First-principles data

Task: estimate the BEEF-vdW on rescaled rev-vdW-DF2 geometries result for a layer of atomic H on the Si-terminated hexagonal MoSi2(10-11) surface (9.8 H atoms per nm²) (remark: the same calculation in rev-vdW-DF2 missed its lab check on pure metals).
Answer: ΔE_ads per H atom referenced to ½ H2(g), exothermic negative -0.17 eV